crystal & case & theory & remark & result \\
\hline
amorphous phase of In-Ga-Zn-O with 1:4:1 cation stoichiometry & Ga atom (bonded to 4 O at 1.84 to 1.93 Å), defect-free quenched configuration #4 & LAK on r2SCAN geometries & such values missed their lab check; a learned potential made the glass; the sign means little, as η is near 1 & quadrupole interaction constant C_Q of the ⁷¹Ga nucleus 16.6 MHz \\
a-GaZnO (Ga:Zn = 2:1) & Ga atom (with a share of the trapped electrons; neighbours O at 1.87, 1.89 and 1.92 Å; nearest metal Zn at 2.31 Å; 4.15 Å from the defect) at interstitial H (charge -1; as a hydroxyl; nearest metals Zn at 2.2 Å, Zn at 2.5 Å, Ga at 2.5 Å, Ga at 2.7 Å and Ga at 2.7 Å) & LAK on r2SCAN geometries & such values missed their lab check; a learned potential made the glass; the structure isn't a minimum in HSE06; metals trap two of the electrons; includes a lasting rearrangement of the glass & quadrupole interaction constant C_Q of the ⁷¹Ga nucleus -34.1 MHz; asymmetry η$_{Q}$ of the quadrupole coupling tensor 0.19 \\
amorphous In-Ga oxide (In:Ga = 1:5) & Ga atom (bonded to 4 O; to 5 O without the defect; 3.16 Å from the defect) at interstitial H (charge +1; as a hydroxyl; nearest metals Ga at 2.3 Å, Ga at 2.5 Å, Ga at 2.5 Å, Ga at 2.7 Å and Ga at 3.2 Å) & LAK on r2SCAN geometries & such values missed their lab check; a learned potential made the glass & quadrupole interaction constant C_Q of the ⁷¹Ga nucleus -23.6 MHz \\
amorphous phase of In-Ga-Zn-O with 3:2:1 cation stoichiometry & Ga atom (bonded to 4 O; 2.84 Å from the defect) at an O vacancy holding one H (charge -1; as H on metal; the missing O was bonded to 1 In, 1 Ga and 1 Zn; nearest metals In at 1.9 Å, Ga at 2.0 Å, Zn at 2.4 Å, In at 2.5 Å and Ga at 3.0 Å) & HSE06 on r2SCAN geometries & such values missed their lab check; a learned potential made the glass; it may ionize in a larger cell; metals trap two of the electrons, and in HSE06 such forms are almost never as stable as charge +1; includes a lasting rearrangement of the glass; the sign means little, as η is near 1 & quadrupole interaction constant C_Q of the ⁷¹Ga nucleus -16.4 MHz \\
a-InGaO (In:Ga = 1:1) & Ga atom (bonded to 4 O and 1 H; to 5 O without the defect; 1.92 Å from the defect) at an O vacancy holding two H (charge 0; as two H on metals; the missing O was bonded to 2 In and 2 Ga; nearest metals Ga at 2.2 Å, Ga at 2.2 Å, In at 2.3 Å, In at 2.8 Å and In at 3.4 Å) & r2SCAN & such values missed their lab check; a learned potential made the glass & quadrupole interaction constant C_Q of the ⁷¹Ga nucleus 17.0 MHz; asymmetry η$_{Q}$ of the quadrupole coupling tensor 0.76 \\
a-GaZnO (Ga:Zn = 5:1) & Ga atom (bonded to 4 O; to 5 O without the defect; 3.89 Å from the defect) at an O vacancy (charge 0; the missing O was bonded to 2 Ga and 1 Zn; nearest metals Zn at 1.6 Å, Ga at 1.7 Å, Ga at 1.7 Å, Ga at 3.2 Å and Ga at 3.7 Å) & HSE06 on r2SCAN geometries & such values missed their lab check; a learned potential made the glass & quadrupole interaction constant C_Q of the ⁷¹Ga nucleus -21.7 MHz \\
amorphous phase of In-Ga-Zn-O with 2:3:1 cation stoichiometry & Ga atom (bonded to 5 O; to 4 O without the defect; 2.47 Å from the defect) at interstitial H (charge -1; as a hydroxyl; nearest metals Ga at 2.5 Å, In at 2.7 Å, Ga at 2.9 Å, In at 2.9 Å and Ga at 3.1 Å) & LAK on r2SCAN geometries & such values missed their lab check; a learned potential made the glass; metals trap two of the electrons, and in HSE06 such forms are almost never as stable as charge +1 & quadrupole interaction constant C_Q of the ⁷¹Ga nucleus 28.0 MHz \\
a-InGaO (In:Ga = 1:2) & Ga atom (bonded to 5 O; 3.40 Å from the defect) at an O vacancy (charge 0; the missing O was bonded to 2 In and 1 Ga; nearest metals Ga at 1.5 Å, In at 1.8 Å, In at 2.3 Å, Ga at 3.4 Å and Ga at 3.4 Å) & LAK on r2SCAN geometries & such values missed their lab check; a learned potential made the glass & quadrupole interaction constant C_Q of the ⁷¹Ga nucleus 27.2 MHz \\
a-InGaO (In:Ga = 2:1) & Ga atom (bonded to 5 O; 2.82 Å from the defect) at an O vacancy holding one H (charge +1; as H on metal; the missing O was bonded to 1 In and 2 Ga; nearest metals In at 1.6 Å, Ga at 1.9 Å, Ga at 3.2 Å, In at 3.2 Å and Ga at 3.3 Å) & LAK on r2SCAN geometries & such values missed their lab check; a learned potential made the glass; includes a lasting rearrangement of the glass & quadrupole interaction constant C_Q of the ⁷¹Ga nucleus 16.5 MHz \\
amorphous Ga2O3 & Ga atom (bonded to 4 O at 1.79 to 1.89 Å) (the lower in coupling of 2 such), defect-free, quenched sample 6 & r2SCAN with semicore states & such values missed their lab check; a learned potential made the glass & quadrupole interaction constant C_Q of the ⁷¹Ga nucleus -20.7 MHz \\
amorphous In-Ga-Zn oxide (In:Ga:Zn = 3:1:2) & Ga atom (bonded to 5 O; 2.49 Å from the defect) at an O vacancy with one H 2.8 Å away (charge -1; as H on metal; the missing O was bonded to 2 In, 1 Ga and 1 Zn; the metals nearest to the vacant site are In at 1.5 Å, In at 2.1 Å, Zn at 2.2 Å, Ga at 2.2 Å and Ga at 3.4 Å) & r2SCAN & such values missed their lab check; a learned potential made the glass; metals trap two of the electrons, and in HSE06 such forms are almost never as stable as charge +1 & quadrupole interaction constant C_Q of the ⁷¹Ga nucleus -23.6 MHz; asymmetry η$_{Q}$ of the quadrupole coupling tensor 0.40 \\
a-InGaZnO$_{4}$ (cooling rate 3 K/ps) & Ga atom (bonded to 4 O at 1.82 to 1.86 Å) (the highest in coupling of 3 such), defect-free quenched configuration #6 & r2SCAN with semicore states & such values missed their lab check; a learned potential made the glass; the sign means little, as η is near 1 & quadrupole interaction constant C_Q of the ⁷¹Ga nucleus 7.9 MHz \\
amorphous phase of In-Ga-Zn-O with 1:2:1 cation stoichiometry & Ga atom (bonded to 5 O; 3.93 Å from the defect) at an O vacancy (charge +2; the missing O was bonded to 2 In, 1 Ga and 1 Zn; nearest metals Ga at 2.1 Å, In at 2.3 Å, Zn at 2.6 Å, In at 3.1 Å and Zn at 3.3 Å) & LAK on r2SCAN geometries & such values missed their lab check; a learned potential made the glass & quadrupole interaction constant C_Q of the ⁷¹Ga nucleus -28.1 MHz \\